{"formula": "BaI2", "sg": "P31m, trigonal", "case": "v_Ba⁰ defect (site 2 of 2), 27-atom simulation cell", "xc": "PBEsol", "remark": "doubtful: the moment doesn't fit the electron count, so bands are partly filled on this k-mesh", "net spin moment of the cell [μB]": 0.934, "largest spin moment on one atom [μB]": 0.073}
{"formula": "CaZn2Sb2", "sg": "P-3m1", "case": "neutral Sb vacancy, 30-atom cell", "xc": "PBE", "density of states within about 0.4 eV of the Fermi level [states/eV per atom]": 0.144}
{"formula": "Na4IrO4", "sg": "I4/m, tetragonal", "case": "(001) slab, 7.0-Å-thick slab", "xc": "PBEsol", "surface energy [J/m²]": 0.5}
{"formula": "ScAu3", "sg": "P6_3/mmc, hexagonal", "case": "Au_i⁰ defect, 24-atom supercell, Sc-rich conditions", "xc": "PBE", "defect formation energy [eV]": 2.9}
{"formula": "SnGeBi4Te8", "sg": "P-1", "case": "sheet, 1 layer", "xc": "HSE06@PBE", "ionization potential [eV]": 5.2}
{"formula": "WSeTe", "sg": "P6_3mc, hexagonal", "case": "two-dimensional (2D) nanosheet, 3 monolayers", "xc": "r2SCAN", "remark": "doubtful", "electron affinity [eV]": 5.3}
{"formula": "MoW2O9", "sg": "Cmmm, orthorhombic", "xc": "HSE06", "remark": "doubtful: it includes the strain energy of another functional's geometry", "energy of mixing from WO3 and MoO3 in the P6/mmm structure [meV/atom]": 0.860}
{"formula": "SnSb", "sg": "I-4m2", "xc": "PBE", "lattice constant a [Å]": 6.052, "lattice constant c [Å]": 3.183, "density [g/cm³]": 6.850, "mean distance to the nearest neighbour [Å]": 3.129, "shortest distance between two atoms [Å]": 3.129, "observed": "SnSb (phase not stated): density 6.94 g/cm³"}
{"formula": "SnSi5N8", "sg": "R-3m", "case": "neutral N vacancy (next to 4 Si), 28-atom cell, from the pure elements", "xc": "r2SCAN", "defect formation energy [eV]": 5.1}
{"formula": "Co2B", "sg": "I4/mcm", "case": "(101) surface, 6.5 Å film", "xc": "PBE", "mean distance to the nearest neighbour [Å]": 2.047, "distance between the film's outermost nuclei [Å]": 5.242, "shortest distance between two atoms [Å]": 1.983}
{"formula": "GeCSi6", "sg": "R3, rhombohedral", "case": "As_Ge defect, 1 out of 4", "xc": "PBE", "substitution energy [eV]": 0.4}
{"formula": "Ba2CaWO6", "sg": "I4/m, tetragonal", "xc": "PBE", "energy of formation [eV per atom]": -2.8}
{"formula": "GaAl3O6", "sg": "R3, rhombohedral", "case": "v_Al⁰ defect (site 1 of 3), 40-atom simulation cell", "xc": "PBE", "net spin moment of the cell [μB]": 3, "largest spin moment on one atom [μB]": 0.460}
{"formula": "Al2NP", "sg": "P3m1, trigonal", "xc": "RPBE+D3", "remark": "doubtful: it includes the strain energy of another functional's geometry", "energy of formation [eV per atom]": -0.7}
{"formula": "2H-Ag", "case": "(0001) slab, 7.1-Å-thick slab", "xc": "PBEsol", "surface energy [J/m²]": 1.0, "observed": "Ag (Fm-3m): mean surface energy 1.14 J/m² (crystal-vapour)"}
{"formula": "InLiO", "sg": "P4/mmm, tetragonal", "case": "In_Li⁰ defect, -1.5% biaxial strain in the (001) plane of the ordered structure, 24-atom supercell, referenced to the pure elements", "xc": "MACE-MPA-0 (machine-learned potential)", "defect formation energy [eV]": 1.7}
{"formula": "MgZnO2", "sg": "R3m", "case": "(11-20) surface, 8.1 Å film", "xc": "r2SCAN", "mean distance to the nearest neighbour [Å]": 1.916, "distance between the film's outermost nuclei [Å]": 6.449, "shortest distance between two atoms [Å]": 1.850}
{"formula": "Mn2SeTe", "sg": "Cm, monoclinic", "case": "v_Se⁰ defect, relative to the pure elements, supercell of 32 atoms", "xc": "LDA", "remark": "doubtful: it includes the strain energy of another functional's geometry", "defect formation energy [eV]": 4.9}
{"formula": "Fe6PtPd", "sg": "P4/mmm, tetragonal", "case": "v_Fe⁰ defect (site 2 of 2), relative to the pure elements, supercell of 32 atoms", "xc": "PET-OMat-S (machine-learned potential)", "defect formation energy [eV]": 1.3}
{"formula": "CdPb", "sg": "P-6m2, hexagonal", "case": "(11-20) slab, 6.8-Å-thick slab", "xc": "PBE", "remark": "doubtful: it includes the strain energy of another functional's geometry", "surface energy [J/m²]": 0.3}
{"formula": "SbInSe2Te", "sg": "Cm, monoclinic", "xc": "PBE+D3(BJ)", "computed band gap [eV]": 0.0}
{"formula": "NbVC", "sg": "P3m1, trigonal", "case": "(11-20) slab, 6.0-Å-thick slab", "xc": "LDA", "remark": "doubtful: it includes the strain energy of another functional's geometry", "surface energy [J/m²]": 3.5}
{"formula": "Ba2N", "sg": "R-3m, rhombohedral", "case": "(11-20) slab, 9.9-Å-thick slab", "xc": "PBEsol", "mean distance to the nearest neighbour [Å]": 2.531, "distance between the film's outermost nuclei [Å]": 8.243, "shortest distance between two atoms [Å]": 2.465}
{"formula": "AlGaNP", "sg": "R3m", "case": "Se substituting for P, 1 in 7", "xc": "PBEsol+D3(BJ)", "remark": "doubtful: it includes the strain energy of another functional's geometry", "substitution energy [eV]": -0.3}
{"formula": "phenacite-type Ge3N4", "case": "v_Ge⁰ defect, 28-atom supercell, N-rich conditions", "xc": "PET-OMat-S (machine-learned potential)", "defect formation energy [eV]": 8.6}
{"formula": "Cs2PbCdBr5Cl", "sg": "P4/mmm, tetragonal", "xc": "PBE", "remark": "doubtful: the cell and its end members may not have kept one structure", "energy of mixing from Cs2PbCdCl6 and Cs2PbCdBr6 in the P4/mmm structure [meV/atom]": 12.51}
{"formula": "WMo2", "sg": "C2/m", "case": "(010) surface, 8.9 Å film", "xc": "vdW-DF2", "density of states within about 0.2 eV of the Fermi level [states/eV per atom]": 0.905}
{"formula": "Mn3Ge", "sg": "Pm-3m", "case": "(111) surface, 8.3 Å film", "xc": "PBEsol", "mean distance to the nearest neighbour [Å]": 2.481, "distance between the film's outermost nuclei [Å]": 6.539, "shortest distance between two atoms [Å]": 2.465}
{"formula": "GeBi2Te4", "sg": "R3m, rhombohedral", "case": "two-dimensional (2D) nanosheet, 1L", "xc": "PET-MAD-S 1.6 (machine-learned potential)", "remark": "doubtful: it includes the strain energy of another functional's geometry", "energy of formation [eV per atom]": -0.2}
{"formula": "CdHgZn3S5", "sg": "R3m, rhombohedral", "case": "(11-20) slab, 3.9-Å-thick slab", "xc": "rev-vdW-DF2", "electron affinity [eV]": 3.8}
{"formula": "NbWSe2Te2", "sg": "P-6m2, hexagonal", "case": "Te_Se⁰ defect, 24-atom simulation cell", "xc": "rVV10", "remark": "doubtful", "density of states within about 0.4 eV of the Fermi level [states/eV per atom]": 0.501}
{"formula": "WMoN2", "sg": "P6_3/mmc, hexagonal", "case": "S_N defect, 1 out of 16", "xc": "vdW-DF2", "density of states within about 0.4 eV of the Fermi level [states/eV per atom]": 0.408}